Simulation summary

[rev-vdW-DF2] Ti(N(CH₃)₂)2Cl₂(ads) → Ti(N(CH₃)₂)Cl₂(ads) + N(CH₃)₂(ads) on the Si/Ti-terminated Ti₅Si₃(0001) surface (remark: the program warned about an electronic state; the barrier may be far too high, as the path may not begin at the reactant's lowest pose; it probably has a faster way to split): breaking Ti-N bond distance at the TS = 2.70 angstrom, magnitude of the imaginary vibrational wavenumber at the saddle point, slab kept rigid = 94 cm-1, net Bader charge on the adsorbate in the activated complex = -0.73 e, ZPVE correction to the forward barrier height = -0.07 eV
[DFT (r2SCAN)] low-density a-InGaZnO₄ (ρ = 5.24 g/cm³), O atom (bonded to 2 In and 1 Zn; 2.86 Å from the defect) at interstitial H (charge +1; as a hydroxyl; nearest metals Zn at 2.5 Å, In at 2.7 Å, Zn at 3.0 Å, Zn at 3.1 Å and Ga at 3.4 Å) (remark: not checked against measurements; a learned potential made the glass; includes a lasting rearrangement of the glass; without the cell's charged background, about 0.2 eV higher per unit of positive charge; with the core hole its sign may differ): O 1s binding energy shift without final-state effects, relative to the O average in the defect-free film = -0.71 eV, initial-state ΔBE(O 1s) vs. the same atom without the defect = 0.33 eV
[r²SCAN on HSE06 geometries] 4H-SiC, Rh on the Si site, 4H polytype, charge 0, spin 1/2, on the hexagonal site of Si, about Cs symmetry, nucleus: Si with 4 C at 1.84 to 1.89 Å, 3.12 Å from the atom with the most spin, mean of 2 alike (remark: the isotropic part lacks core polarization): ²⁹Si isotropic hyperfine coupling constant = 11.7 MHz, ²⁹Si anisotropic HFCC A_aniso (A∥ = A_iso + 2A_aniso) = -0.56 MHz
[PBE0-D3(BJ)//ωB97X-D3(BJ)] electron-impact appearance of py⁺ from gaseous TiCl₄(py), with neutral TiCl₄ and 2 e⁻ as co-products, py: pyridine (remark: not checked against measurements): 0 K thermochemical threshold energy = 9.61 eV
[r²SCAN+rVV10] Si(110) slab with H atoms on the remaining surface sites, band of the bend of SiH bonded to Ge and two Si (mixed with the wag of PH2 bonded to Ge; 3 modes per cell) at the reacting site after the step PH3(g) → PH2* + H* (at two bonded surface atoms (bare Ge and bare Ge)), 1.3 nm² cell (remark: the product may have lower forms): intensity-weighted mean harmonic frequency = 634 cm-1, harmonic frequency ω of the deuterated analog (D for H) = 473 cm-1
[LAK on r²SCAN geometries] a-In–Ga–Zn–O with cation ratio In:Ga:Zn = 2:1:3, Ga atom (bonded to 4 O at 1.81 to 1.86 Å), defect-free, quenched sample 7 (remark: such values missed their lab check; a learned potential made the glass): ⁷¹Ga quadrupole coupling constant (C_Q) = 9.8 MHz
[r²SCAN ΔSCF on r²SCAN+rVV10 geometries] OH-terminated α-cristobalite SiO₂(101) bearing 4.9 single Si–OH groups per square nanometer, C atom (in C3H9O4Si; bonded to 2 H, O and C) of the adsorbed product of the step O-SiHMe(OEt)* + O3 → O-SiMe(OEt)(OOOH)* (earlier: SiHMe(OEt)2 binds at O-H and loses OEt as EtOH), coverage 0.61 per nm² (remark: not checked against measurements; the product may have lower forms): core-level C 1s binding-energy shift (relative to C bonded to 2 H, O and C in gaseous SiHMe(OEt)2) = 0.25 eV, initial-state part of the C 1s shift (relative to C bonded to 2 H, O and C in gaseous SiHMe(OEt)2) = 0.81 eV, final-state (screening) part of the C 1s shift (relative to C bonded to 2 H, O and C in gaseous SiHMe(OEt)2) = -0.56 eV
[a mean-field microkinetic model on r²SCAN+rVV10//rev-vdW-DF2 (worse than guessing on published processes)] thermal ALD of TiSi2 on Si-terminated C49-TiSi2(021) (axes a < c < b) from TiCpCl3, then SiH3CH3, doses: 10 Pa for 2 s then 100 Pa for 10 s, with 5 s purges (remark: this model missed its lab check; the model has no sink for the precursor's carbon, so any that stays limits growth; no growth of TiSi2, with solid SiC favoured; that may be false, as this functional puts deposition too far uphill): net areal density of Si atoms added per cycle at 100 °C = 0.00 atoms/nm², net areal density of Ti atoms added per cycle at 100 °C = 0.00 atoms/nm², net areal density of Si atoms added per cycle at 200 °C = 0.00 atoms/nm², net areal density of Ti atoms added per cycle at 200 °C = 0.00 atoms/nm², net areal density of Si atoms added per cycle at 300 °C = 0.00 atoms/nm², net areal density of Ti atoms added per cycle at 300 °C = 0.00 atoms/nm²
[rev-vdW-DF2] amorphous Al2O3 with 7.2 OH per nm², band of the bend of OH bonded to Al (mixed with the Al-O stretch of O bonded to two Al and Hf; one mode per cell) at the reacting site after the step O-H* + HfCl4 → O-HfCl3* + HCl, 1.1 nm² cell (remark: such values missed their lab check in r2SCAN+rVV10; one small patch, and a learned potential made the glass; other bonds also changed, which the equation doesn't show; the product may have lower forms): harmonic normal-mode frequency = 729 cm-1
[hybrid DFT (HSE06)] monoclinic HfO₂, O–H complex (Oᵢ–Hᵢ), net spin 1 μB at charge +2 and 0 μB at charge +1, in a metastable form at charge +2 (remark: the pair isn't bound at some charges; one charge is only metastable; from an extrapolated curve; such values missed their lab check): Franck–Condon relaxation energy in charge state +1 after a vertical transition from charge state +2 = 1.18 eV, S_HR in charge state +1, from the geometry of charge state +2 = 35
[DFT (r2SCAN)] GaN, Be–Al complex (Beᵢ–Al_Ga), charge +2, Cs symmetry, local vibrational mode: the 8th highest of 10 found about its light atoms, in a phonon gap (remark: its lab check passed, but had no case like this; further local modes may be missing): mode frequency (harmonic) = 379 cm-1
[rev-vdW-DF2 with spin-orbit coupling] AbA BcB-stacked Janus bilayer MoSSe (Se-Mo-S/S-Mo-Se), at +2% biaxial strain, sites lettered from the bottom, anions in capitals (remark: not checked against measurements): valence band edge E_v at the zone centre relative to the vacuum above the top surface = -4.791 eV, fraction of the VBM state localized on layer 1 from the bottom = 46 %, fraction of the VBM state localized on layer 2 from the bottom = 54 %, conduction band minimum at K relative to the top vacuum level = -4.239 eV, CBM weight on layer 1 from the bottom = 100 %, CBM weight on layer 2 from the bottom = 0.00 %
[G0W0@ωB97X-D3(BJ)//ωB97X-D3(BJ)] gaseous Si(iBu)Cl2, name: dichloro(isobutyl)silicon (remark: not checked against measurements): BE of occupied level 19 (levels counted from the highest, degeneracies grouped) = 19.2 eV, BE of occupied level 20 (levels counted from the highest, degeneracies grouped) = 22.5 eV, BE of occupied level 21 (levels counted from the highest, degeneracies grouped) = 25.2 eV, BE of occupied level 22 (levels counted from the highest, degeneracies grouped) = 25.5 eV, BE of occupied level 23 (levels counted from the highest, degeneracies grouped) = 25.8 eV
[ωB97M-V/SMD//B3LYP-D4] aqueous oxidation of the Si-As bond of SiH2(OH)-AsH2 (a cluster model of arsenic-doped silicon) by H2O2 with HCl, 3 further explicit waters, etchant at 1 mol/L, its parts already together, multistep oxidation (remark: this method missed its lab check; no saddle was found, so a constrained structure stands in for it): G_rel of the 1st TS (forming Si–O bond, 25 °C, zero at separated reactants) = 49.3 kJ mol⁻¹
[RPBE on r²SCAN+rVV10 geometries] (0001)-oriented wurtzite Al₀.₆₇Sc₀.₃₃N between shorted (111)-oriented platinum electrodes, 8 cation planes thick, ordered alloy with zigzag chains of the rarer cation, fcc Pt strained to fit the film, abrupt single-domain model, polarized from bottom to top, with one N moved from the film's outermost layer into the electrode at the top interface, one per 55 Å², neutral cell (remark: not checked against measurements): energy cost of moving the N atom from the film into the electrode = 3.30 eV
[PBE0-D3(BJ) on r²SCAN+rVV10 geometries] vitreous TiSi₂O₆, one N2 molecule, at one cell's bottleneck, in a ring of 3 Ti, 4 Si and 7 O atoms, centred 2.21 Å from the nearest atom of the undisturbed glass, closest contact N to O 2.49 Å (remark: not checked against measurements; a learned potential made the glass): E_a for permeation (highest transition state on the easiest route through the glass vs. the free gas) = 1.24 eV, diffusion activation energy E_D (maximum along the most favourable pathway through the glass, measured from the most stable site) = 1.35 eV